Relaxed structures from a DFT study of these cases:
- the reaction Ga(dmae)* + Hdmae(g) → Ga(dmae)2* + H* (on O) (dmae = 2-dimethylaminoethoxide) at a top Ga atom (originally bonded to 3 O) on bare β-Ga2O3(010)
- a top Ga atom (originally bonded to 3 O) carrying 1 dmae (the surface has 1 H on its O atoms; dmae = 2-dimethylaminoethoxide) on bare β-Ga2O3(010)
- a top Ga atom (originally bonded to 3 O) carrying 2 dmae (the surface has 2 H on its O atoms; dmae = 2-dimethylaminoethoxide) on bare β-Ga2O3(010)

They can include metastable forms and reference structures, such as a clean host or a free molecule. Learned potentials proposed many of the starting structures, and made any amorphous part.

A slab (C8Ga48H22N2O74), relaxed in r2SCAN+rVV10 with the first 40 atoms held:
154
Lattice="11.595 0 0 -2.9132 11.8541 0 0 0 27.5" pbc="T T F"
O 1.456 0.069 6.014
O 7.253 0.069 6.014
O 1.499 3.641 6.036
O 7.296 3.641 6.036
O 4.134 3.983 6
O 9.931 3.983 6
O -1.263 7.878 6
O 4.535 7.878 6
O 1.372 8.219 6.035
O 7.17 8.219 6.035
O 1.416 11.791 6.014
O 7.213 11.791 6.014
Ga 1.415 1.8 6.404
Ga 7.213 1.8 6.404
Ga -0.049 4.481 6.366
Ga 5.748 4.481 6.366
Ga 2.92 7.38 6.366
Ga 8.718 7.38 6.366
Ga 1.456 10.06 6.404
Ga 7.253 10.06 6.404
Ga 4.34 0.983 7.488
Ga 10.137 0.983 7.488
Ga 3.006 4.064 7.471
Ga 8.803 4.064 7.471
Ga -0.135 7.796 7.471
Ga 5.663 7.796 7.471
Ga -1.469 10.877 7.488
Ga 4.329 10.877 7.488
O 0.099 5.854 7.574
O 5.896 5.854 7.574
O 2.772 6.006 7.574
O 8.57 6.006 7.574
O 0.068 2.008 7.723
O 5.866 2.008 7.723
O 2.818 2.07 7.684
O 8.616 2.07 7.684
O 0.053 9.79 7.684
O 5.85 9.79 7.684
O 2.803 9.852 7.722
O 8.6 9.852 7.722
O 4.199 4.076 9.035
O 10.008 4.093 9.026
O -1.333 7.79 9.038
O 4.302 0.01 9.117
O 1.559 3.864 9.117
O 7.368 3.884 9.109
O 4.487 7.778 9.061
O 1.309 7.983 9.115
O 7.126 7.998 9.147
O -1.416 11.824 9.117
O 4.349 11.85 9.094
O 10.094 0.034 9.153
Ga 0.031 4.923 9.186
Ga 5.816 4.915 9.165
Ga 2.866 6.949 9.178
Ga 8.647 6.935 9.187
Ga 1.549 9.965 9.235
Ga 1.303 1.871 9.261
Ga 7.13 1.894 9.264
Ga 7.345 9.989 9.288
Ga 2.999 3.988 10.495
Ga 8.833 3.996 10.486
Ga -0.148 7.841 10.492
Ga 5.683 7.876 10.549
O 2.771 2.065 10.644
O 8.582 2.086 10.627
O 5.869 9.779 10.605
Ga 4.359 10.825 10.601
Ga 4.308 1.017 10.652
O 0.108 1.865 10.748
O 5.897 1.925 10.738
O 2.835 5.902 10.666
O 8.627 5.912 10.697
O 0.081 5.957 10.685
O 5.872 5.964 10.655
O 0.123 9.771 10.673
O 2.765 9.923 10.73
Ga -1.422 10.851 10.671
Ga 10.082 0.984 10.755
O 8.542 10.015 10.807
O 4.239 3.987 12.015
O 10.061 4.032 12.021
O -1.34 7.873 12.044
O 7.285 0.033 12.13
O 1.464 3.874 12.12
O 7.239 3.851 12.106
O 4.489 7.796 12.124
O 1.62 0.003 12.218
Ga 5.764 4.944 12.168
O 1.488 7.978 12.163
O 7.249 8.004 12.248
O 1.374 11.831 12.222
Ga 0.001 5.006 12.292
Ga 2.934 6.83 12.257
Ga 8.719 6.901 12.273
Ga 1.624 9.943 12.267
O 10.01 0.062 12.392
Ga 1.16 1.885 12.361
Ga 6.924 1.91 12.398
Ga 7.639 10.031 12.525
Ga 2.917 4.094 13.334
Ga 8.727 4.079 13.283
Ga -0.006 7.764 13.342
Ga 5.733 7.86 13.484
O 6.044 9.686 13.588
Ga 4.747 10.937 13.607
Ga 4.135 1.096 13.7
O 8.524 2.331 13.679
O 6.036 5.964 13.714
O 0.258 9.559 13.696
Ga -1.151 10.785 13.739
O 0.078 1.851 13.83
O 2.774 2.343 13.751
O 2.968 5.826 13.776
O 8.527 5.811 13.782
O -0.019 6.034 13.798
O 3.113 10.004 13.828
Ga 9.996 1.218 13.943
O 5.781 1.761 13.876
H 7.06 5.883 13.876
O 8.844 10.03 13.943
H 2.631 8.156 14.656
O 2.851 0.077 14.862
O 8.54 0.052 14.942
H 2.314 0.867 15.048
C 2.94 9.16 14.975
N 5.135 7.94 15.547
H 2.126 9.573 15.578
H 10.269 3.863 15.698
H 3.661 6.431 15.661
H 6.901 1.015 15.763
H 6.859 9.153 15.769
H 4.75 9.976 15.838
H 0.199 2.998 15.864
H 5.307 5.879 15.935
C 4.182 9.046 15.858
C 7.902 0.679 16.047
H 7.125 7.414 16.012
N 10.101 1.794 16.087
H 8.295 2.798 16.085
C 4.607 6.686 16.133
C 6.438 8.242 16.196
C 10.785 3.083 16.26
H 0.249 0.69 16.417
C 8.708 1.892 16.525
H 7.434 11.636 16.651
C 10.83 0.745 16.811
H 3.857 8.904 16.896
H 4.915 11.797 16.859
H 4.489 6.825 17.213
H -0.795 3.369 17.32
H 6.298 8.349 17.278
H 8.651 1.978 17.619
H 10.867 0.968 17.886

A slab (C8Ga48H22N2O74), relaxed in r2SCAN+rVV10 with the first 40 atoms held:
154
Lattice="11.595 0 0 -2.9132 11.8541 0 0 0 27.5" pbc="T T F"
O 1.456 0.069 6.014
O 7.253 0.069 6.014
O 1.499 3.641 6.036
O 7.296 3.641 6.036
O 4.134 3.983 6
O 9.931 3.983 6
O -1.263 7.878 6
O 4.535 7.878 6
O 1.372 8.219 6.035
O 7.17 8.219 6.035
O 1.416 11.791 6.014
O 7.213 11.791 6.014
Ga 1.415 1.8 6.404
Ga 7.213 1.8 6.404
Ga -0.049 4.481 6.366
Ga 5.748 4.481 6.366
Ga 2.92 7.38 6.366
Ga 8.718 7.38 6.366
Ga 1.456 10.06 6.404
Ga 7.253 10.06 6.404
Ga 4.34 0.983 7.488
Ga 10.137 0.983 7.488
Ga 3.006 4.064 7.471
Ga 8.803 4.064 7.471
Ga -0.135 7.796 7.471
Ga 5.663 7.796 7.471
Ga -1.469 10.877 7.488
Ga 4.329 10.877 7.488
O 0.099 5.854 7.574
O 5.896 5.854 7.574
O 2.772 6.006 7.574
O 8.57 6.006 7.574
O 0.068 2.008 7.723
O 5.866 2.008 7.723
O 2.818 2.07 7.684
O 8.616 2.07 7.684
O 0.053 9.79 7.684
O 5.85 9.79 7.684
O 2.803 9.852 7.722
O 8.6 9.852 7.722
O 4.2 4.075 9.033
O 10.008 4.093 9.026
O -1.333 7.789 9.038
O 4.303 0.009 9.116
O 7.261 0 9.088
O 1.56 3.864 9.117
O 7.369 3.885 9.111
O 4.492 7.778 9.065
O 1.311 7.982 9.117
O 7.127 8 9.148
O -1.415 11.824 9.117
O 10.093 0.035 9.155
Ga 0.031 4.923 9.185
Ga 5.816 4.916 9.167
Ga 2.871 6.949 9.179
Ga 8.647 6.935 9.186
Ga 1.548 9.964 9.236
Ga 1.302 1.87 9.26
Ga 7.131 1.898 9.263
Ga 7.346 9.989 9.289
Ga 3.001 3.988 10.493
Ga 8.835 3.999 10.489
Ga -0.149 7.839 10.491
Ga 4.31 1.019 10.648
O 2.77 2.064 10.643
O 8.583 2.088 10.633
Ga 5.69 7.877 10.558
O 5.87 9.782 10.605
Ga 4.359 10.824 10.589
O 0.106 1.862 10.746
O 5.899 1.928 10.733
O 2.838 5.902 10.669
O 8.627 5.914 10.697
O 0.084 5.955 10.685
O 5.871 5.965 10.656
O 0.124 9.767 10.675
O 2.766 9.924 10.734
Ga -1.421 10.849 10.67
Ga 10.08 0.979 10.762
O 8.544 10.013 10.808
O 4.251 3.977 12.008
O 10.062 4.037 12.023
O -1.34 7.866 12.045
O 7.307 0.044 12.105
O 1.473 3.874 12.113
O 7.242 3.856 12.113
O 4.483 7.808 12.123
O 1.622 0.004 12.216
Ga 5.767 4.949 12.173
O 1.493 7.975 12.168
O 7.236 8.007 12.245
O 1.373 11.83 12.214
Ga 0.006 5.001 12.29
Ga 2.938 6.828 12.261
Ga 8.709 6.906 12.272
Ga 1.627 9.941 12.271
O 10.013 0.052 12.402
Ga 1.165 1.884 12.352
Ga 6.935 1.915 12.39
Ga 7.646 10.016 12.531
Ga 2.928 4.079 13.325
Ga 8.733 4.084 13.291
Ga -0.005 7.757 13.339
Ga 5.698 7.871 13.508
O 6.053 9.678 13.614
Ga 4.767 10.944 13.578
Ga 4.146 1.095 13.691
O 8.536 2.336 13.691
O 6.037 5.987 13.711
O 0.261 9.554 13.693
Ga -1.145 10.786 13.734
O 0.077 1.872 13.814
O 2.779 2.332 13.75
O 3.008 5.806 13.773
O 8.527 5.817 13.781
O 0.005 6.028 13.798
O 3.115 10.062 13.83
Ga 10.005 1.218 13.945
O 5.79 1.763 13.867
H 7.06 5.903 13.879
O 8.859 10.02 13.938
O 8.519 0.046 14.936
O 2.869 0.067 14.861
H 2.834 7.514 14.96
H 2.337 0.858 15.057
C 2.897 9.673 15.191
H 1.822 9.713 15.385
N 4.801 7.922 15.529
H 4.315 5.878 15.593
C 3.341 8.271 15.563
H 6.908 1.05 15.765
H 10.391 3.772 15.765
H 0.284 2.849 15.934
H 5.599 9.854 15.926
H 3.365 10.411 15.853
C 7.896 0.673 16.046
N 10.137 1.704 16.099
H 8.37 2.775 16.123
H 5.945 6.268 16.181
C 4.905 6.585 16.167
C -0.727 2.96 16.317
H 0.241 0.523 16.397
H 6.625 8.513 16.389
C 5.591 8.859 16.358
C 8.748 1.845 16.544
H 3.008 8.126 16.602
H 7.394 11.518 16.592
C 10.822 0.603 16.789
H 4.881 11.779 16.845
H 4.53 6.654 17.195
H -0.72 3.216 17.385
H 5.186 8.88 17.377
H 8.699 1.914 17.64
H 10.864 0.786 17.871

A slab (C8Ga48H22N2O74), relaxed in r2SCAN+rVV10 with the first 40 atoms held:
154
Lattice="11.595 0 0 -2.9132 11.8541 0 0 0 27.5" pbc="T T F"
O 1.456 0.069 6.014
O 7.253 0.069 6.014
O 1.499 3.641 6.036
O 7.296 3.641 6.036
O 4.134 3.983 6
O 9.931 3.983 6
O -1.263 7.878 6
O 4.535 7.878 6
O 1.372 8.219 6.035
O 7.17 8.219 6.035
O 1.416 11.791 6.014
O 7.213 11.791 6.014
Ga 1.415 1.8 6.404
Ga 7.213 1.8 6.404
Ga -0.049 4.481 6.366
Ga 5.748 4.481 6.366
Ga 2.92 7.38 6.366
Ga 8.718 7.38 6.366
Ga 1.456 10.06 6.404
Ga 7.253 10.06 6.404
Ga 4.34 0.983 7.488
Ga 10.137 0.983 7.488
Ga 3.006 4.064 7.471
Ga 8.803 4.064 7.471
Ga -0.135 7.796 7.471
Ga 5.663 7.796 7.471
Ga -1.469 10.877 7.488
Ga 4.329 10.877 7.488
O 0.099 5.854 7.574
O 5.896 5.854 7.574
O 2.772 6.006 7.574
O 8.57 6.006 7.574
O 0.068 2.008 7.723
O 5.866 2.008 7.723
O 2.818 2.07 7.684
O 8.616 2.07 7.684
O 0.053 9.79 7.684
O 5.85 9.79 7.684
O 2.803 9.852 7.722
O 8.6 9.852 7.722
O 4.197 4.078 9.035
O 10.004 4.094 9.027
O -1.338 7.796 9.037
O 4.306 0.007 9.117
O 1.562 3.868 9.109
O 7.366 3.884 9.108
O 4.482 7.781 9.056
O 1.305 7.985 9.119
O -1.409 11.819 9.119
O 4.35 11.848 9.095
O 10.097 0.034 9.155
Ga 0.029 4.92 9.185
Ga 5.813 4.915 9.166
Ga 2.862 6.948 9.178
Ga 8.643 6.936 9.186
O 7.123 8.002 9.151
Ga 1.554 9.965 9.234
Ga 1.315 1.87 9.254
Ga 7.135 1.893 9.264
Ga 7.348 9.991 9.293
Ga 2.994 3.99 10.497
Ga 8.825 3.998 10.488
Ga -0.156 7.838 10.488
Ga 5.668 7.876 10.542
O 2.781 2.062 10.63
O 8.587 2.081 10.628
O 5.87 9.776 10.609
Ga 4.363 10.829 10.606
Ga 4.317 1.016 10.652
O 0.125 1.86 10.736
O 5.905 1.925 10.735
O 2.847 5.909 10.668
O 8.627 5.918 10.695
O 0.084 5.958 10.684
O 5.875 5.968 10.654
O 0.127 9.769 10.69
O 2.772 9.917 10.729
Ga -1.418 10.858 10.678
Ga 10.095 0.991 10.755
O 8.547 10.021 10.817
O 4.249 3.982 12.012
O 10.056 4.039 12.007
O 7.279 0.034 12.138
O 1.493 3.893 12.079
O 7.258 3.854 12.093
O 4.501 7.793 12.136
O -1.328 7.869 12.051
O 1.627 0.012 12.233
Ga 5.775 4.936 12.164
O 1.511 7.978 12.187
O 1.385 11.827 12.221
Ga 0.008 4.985 12.284
Ga 2.95 6.815 12.268
Ga 8.732 6.89 12.278
O 7.28 8.014 12.278
Ga 1.618 9.939 12.256
O 10.014 0.063 12.393
Ga 1.176 1.902 12.355
Ga 6.927 1.916 12.399
Ga 7.646 10.038 12.538
Ga 2.924 4.069 13.329
Ga 8.743 4.072 13.29
Ga 0.008 7.734 13.342
Ga 5.762 7.853 13.483
O 6.045 9.688 13.588
Ga 4.745 10.936 13.613
Ga 4.129 1.115 13.7
O 0.004 1.999 13.735
O 2.737 2.304 13.695
O 8.511 2.334 13.705
O 6.05 5.953 13.707
O 0.248 9.529 13.723
Ga -1.141 10.803 13.738
O 2.983 5.801 13.783
O 8.542 5.804 13.788
O -0.007 6.007 13.794
Ga 9.998 1.227 13.931
O 5.766 1.806 13.861
H 7.072 5.869 13.874
O 3.106 10.019 13.876
O 8.844 10.082 13.972
H 2.732 8.11 14.622
O 8.531 0.047 14.944
O 0.143 11.819 14.872
C 2.993 9.114 14.979
H 0.67 11.055 15.146
N 5.196 7.924 15.551
H 2.161 9.444 15.612
H 6.956 1.141 15.725
H 3.73 6.406 15.661
H 6.924 9.134 15.744
H 10.504 3.73 15.773
H 4.802 9.96 15.828
H 0.371 2.763 15.923
H 5.377 5.865 15.945
C 4.241 9.026 15.862
C 7.911 0.708 16.037
H 7.184 7.397 16.014
N 10.194 1.664 16.082
C 4.672 6.668 16.137
H 8.465 2.788 16.192
C 6.502 8.232 16.189
H 0.284 0.452 16.309
C -0.635 2.899 16.312
H 7.424 11.468 16.54
C 8.82 1.828 16.565
C 10.879 0.538 16.734
H 4.825 11.822 16.831
H 3.924 8.89 16.904
H 4.548 6.809 17.217
H 6.37 8.359 17.27
H -0.616 3.135 17.384
H 8.801 1.856 17.663
H 10.956 0.708 17.816

A slab (C8Ga48H22N2O74), relaxed in r2SCAN+rVV10 with the first 40 atoms held:
154
Lattice="11.595 0 0 -2.9132 11.8541 0 0 0 27.5" pbc="T T F"
O 1.456 0.069 6.014
O 7.253 0.069 6.014
O 1.499 3.641 6.036
O 7.296 3.641 6.036
O 4.134 3.983 6
O 9.931 3.983 6
O -1.263 7.878 6
O 4.535 7.878 6
O 1.372 8.219 6.035
O 7.17 8.219 6.035
O 1.416 11.791 6.014
O 7.213 11.791 6.014
Ga 1.415 1.8 6.404
Ga 7.213 1.8 6.404
Ga -0.049 4.481 6.366
Ga 5.748 4.481 6.366
Ga 2.92 7.38 6.366
Ga 8.718 7.38 6.366
Ga 1.456 10.06 6.404
Ga 7.253 10.06 6.404
Ga 4.34 0.983 7.488
Ga 10.137 0.983 7.488
Ga 3.006 4.064 7.471
Ga 8.803 4.064 7.471
Ga -0.135 7.796 7.471
Ga 5.663 7.796 7.471
Ga -1.469 10.877 7.488
Ga 4.329 10.877 7.488
O 0.099 5.854 7.574
O 5.896 5.854 7.574
O 2.772 6.006 7.574
O 8.57 6.006 7.574
O 0.068 2.008 7.723
O 5.866 2.008 7.723
O 2.818 2.07 7.684
O 8.616 2.07 7.684
O 0.053 9.79 7.684
O 5.85 9.79 7.684
O 2.803 9.852 7.722
O 8.6 9.852 7.722
O 4.226 4.068 9.013
O 10.016 4.089 9.017
O 4.289 0.011 9.119
O 10.095 0.031 9.146
O 1.577 3.868 9.105
O 7.376 3.885 9.112
O -1.317 7.782 9.06
O 4.492 7.777 9.066
O 1.312 7.982 9.105
O -1.428 11.821 9.12
O 4.342 11.843 9.105
Ga 1.296 1.868 9.242
Ga 0.04 4.913 9.178
Ga 5.836 4.922 9.164
Ga 8.66 6.934 9.195
Ga 2.868 6.955 9.175
O 7.127 7.991 9.153
Ga 1.553 9.962 9.239
Ga 7.124 1.892 9.271
Ga 7.334 9.983 9.281
Ga 3.04 4.006 10.458
Ga 8.857 3.991 10.481
Ga -0.117 7.817 10.527
O 2.756 2.099 10.643
O 8.581 2.099 10.61
Ga 5.68 7.873 10.565
O 5.862 9.78 10.616
Ga 4.339 10.823 10.624
Ga 4.29 1.009 10.66
Ga 10.073 0.997 10.731
O 0.077 1.931 10.72
O 5.879 1.925 10.735
O 0.062 5.928 10.68
O 2.833 5.892 10.655
O 8.623 5.899 10.707
O 5.869 5.96 10.66
O 0.119 9.764 10.675
Ga -1.433 10.812 10.666
O 2.746 9.919 10.76
O 8.53 9.992 10.796
O 4.231 3.983 12
O 10.058 4.014 12.05
O 7.298 0.049 12.143
O 1.664 0.082 12.093
O 4.461 7.792 12.124
O -1.338 7.858 12.074
O 1.424 7.915 12.064
Ga 1.255 1.948 12.231
O 7.195 3.814 12.158
O 1.41 3.886 12.188
Ga 5.75 4.948 12.176
O 1.399 11.834 12.209
O 9.991 0.058 12.348
Ga -0.035 5.05 12.31
Ga 2.902 6.827 12.252
Ga 8.711 6.906 12.282
O 7.225 7.996 12.255
Ga 1.51 9.934 12.254
Ga 6.843 1.892 12.425
Ga 7.586 9.995 12.488
Ga 2.923 4.072 13.333
Ga 8.698 4.068 13.288
Ga -0.004 7.793 13.394
Ga 5.671 7.865 13.517
O 6.018 9.676 13.587
Ga 4.742 10.951 13.63
Ga 4.075 1.023 13.741
O 2.751 2.306 13.69
O 8.574 2.314 13.694
O 6.021 5.981 13.706
O 0.24 1.386 13.837
O 2.998 5.806 13.769
O 8.506 5.802 13.781
O -0.022 6.047 13.826
O 0.435 9.501 13.78
Ga -1.735 11.545 13.834
Ga 9.985 1.139 13.936
O 5.727 1.732 13.913
H 7.045 5.896 13.873
O 8.777 10.141 13.912
O 3.149 10.091 13.98
H 0.233 10.746 14.546
O -0.046 11.717 14.746
O 8.596 0.038 14.962
H 2.891 7.522 15.019
C 2.98 9.666 15.325
H 10.386 3.843 15.534
H 4.37 5.854 15.622
N 4.875 7.893 15.556
C 3.419 8.25 15.639
H 1.911 9.685 15.554
H 0.317 2.96 15.697
H 6.991 1.035 15.814
H 5.709 9.815 15.931
N 10.21 1.792 16.028
H 3.467 10.375 16.008
C 7.999 0.697 16.075
H 8.41 2.816 16.067
C -0.682 3.081 16.113
H 6.024 6.22 16.155
C 4.989 6.55 16.179
H 0.386 0.747 16.425
H 6.732 8.46 16.363
C 5.702 8.819 16.362
C 8.829 1.914 16.507
H 7.586 11.645 16.624
H 3.112 8.067 16.68
C 10.951 0.77 16.782
H 5.032 11.826 16.897
H -0.622 3.422 17.153
H 4.65 6.616 17.22
H 5.327 8.843 17.392
H 8.81 2.017 17.601
H 10.954 1.008 17.853

A slab (C8Ga48H22N2O74), relaxed in r2SCAN+rVV10 with the first 40 atoms held:
154
Lattice="11.595 0 0 -2.9132 11.8541 0 0 0 27.5" pbc="T T F"
O 1.456 0.069 6.014
O 7.253 0.069 6.014
O 1.499 3.641 6.036
O 7.296 3.641 6.036
O 4.134 3.983 6
O 9.931 3.983 6
O -1.263 7.878 6
O 4.535 7.878 6
O 1.372 8.219 6.035
O 7.17 8.219 6.035
O 1.416 11.791 6.014
O 7.213 11.791 6.014
Ga 1.415 1.8 6.404
Ga 7.213 1.8 6.404
Ga -0.049 4.481 6.366
Ga 5.748 4.481 6.366
Ga 2.92 7.38 6.366
Ga 8.718 7.38 6.366
Ga 1.456 10.06 6.404
Ga 7.253 10.06 6.404
Ga 4.34 0.983 7.488
Ga 10.137 0.983 7.488
Ga 3.006 4.064 7.471
Ga 8.803 4.064 7.471
Ga -0.135 7.796 7.471
Ga 5.663 7.796 7.471
Ga -1.469 10.877 7.488
Ga 4.329 10.877 7.488
O 0.099 5.854 7.574
O 5.896 5.854 7.574
O 2.772 6.006 7.574
O 8.57 6.006 7.574
O 0.068 2.008 7.723
O 5.866 2.008 7.723
O 2.818 2.07 7.684
O 8.616 2.07 7.684
O 0.053 9.79 7.684
O 5.85 9.79 7.684
O 2.803 9.852 7.722
O 8.6 9.852 7.722
O 4.199 4.075 9.036
O 10.006 4.094 9.026
O -1.334 7.791 9.038
O 4.303 0.01 9.117
O 1.562 3.866 9.115
O 7.367 3.884 9.109
O 4.484 7.777 9.059
O 1.308 7.984 9.116
O 7.125 7.998 9.148
O -1.414 11.824 9.119
O 4.35 11.85 9.092
O 10.096 0.034 9.154
Ga 0.03 4.921 9.185
Ga 5.815 4.915 9.166
Ga 2.863 6.948 9.178
Ga 8.646 6.935 9.187
Ga 1.548 9.966 9.234
Ga 1.31 1.873 9.257
Ga 7.132 1.895 9.263
Ga 7.349 9.989 9.291
Ga 3 3.989 10.499
Ga 8.829 3.999 10.488
Ga -0.151 7.841 10.491
Ga 5.677 7.874 10.544
O 2.776 2.064 10.642
O 8.583 2.085 10.629
O 5.872 9.775 10.602
Ga 4.363 10.822 10.597
Ga 4.313 1.018 10.651
O 0.114 1.87 10.739
O 5.901 1.926 10.735
O 2.844 5.904 10.668
O 8.627 5.916 10.697
O 0.085 5.957 10.683
O 5.875 5.964 10.657
O 0.122 9.772 10.679
O 2.767 9.923 10.729
Ga -1.42 10.86 10.679
Ga 10.088 0.99 10.752
O 8.548 10.016 10.812
O 4.249 3.984 12.019
O 10.062 4.04 12.012
O -1.334 7.868 12.05
O 7.292 0.033 12.121
O 1.486 3.881 12.105
O 7.253 3.852 12.106
O 4.498 7.794 12.125
O 1.611 0.015 12.232
Ga 5.774 4.941 12.171
O 1.498 7.975 12.165
O 1.372 11.829 12.221
Ga 0.01 4.996 12.286
Ga 2.943 6.826 12.261
Ga 8.727 6.891 12.279
O 7.269 8.008 12.269
Ga 1.627 9.94 12.265
O 10.029 0.063 12.387
Ga 1.156 1.899 12.357
Ga 6.937 1.911 12.391
Ga 7.648 10.032 12.532
Ga 2.927 4.089 13.339
Ga 8.746 4.069 13.29
Ga 0.005 7.752 13.34
Ga 5.745 7.863 13.482
O 6.04 9.693 13.575
Ga 4.735 10.937 13.601
Ga 4.145 1.101 13.697
O 8.533 2.322 13.682
O 6.044 5.965 13.715
O 0.261 9.549 13.694
Ga -1.135 10.783 13.742
O 0.02 1.977 13.782
O 2.77 2.338 13.763
O 2.979 5.822 13.781
O 8.536 5.802 13.787
O -0.007 6.022 13.795
O 3.108 10.002 13.825
Ga 10.001 1.201 13.937
O 5.791 1.765 13.866
H 7.067 5.879 13.879
O 8.844 10.064 13.963
H 2.64 8.156 14.664
O 8.544 0.034 14.931
O 2.893 0.055 14.867
C 2.945 9.164 14.978
H 2.364 0.833 15.108
H -0.85 3.664 15.524
N 5.148 7.957 15.547
H 2.13 9.576 15.58
H 7.503 1.661 15.678
H 3.679 6.443 15.667
H 6.869 9.176 15.756
H 4.756 9.993 15.834
H 5.326 5.898 15.94
C 4.19 9.06 15.857
C 8.006 0.756 16.029
H 0.7 1.928 16.028
H 9.037 3.45 16.006
H 7.138 7.438 16.015
N 10.231 1.725 16.15
C 4.625 6.703 16.137
C 10.069 3.184 16.235
C 6.451 8.269 16.192
H 0.144 0.293 16.443
H 7.27 0.142 16.562
C -0.019 1.359 16.613
C 9.19 1.034 16.93
H 3.867 8.919 16.896
H 10.303 3.539 17.247
H 4.507 6.844 17.218
H 9.601 0.077 17.261
H 6.313 8.387 17.273
H 0.097 1.579 17.683
H 8.909 1.616 17.817
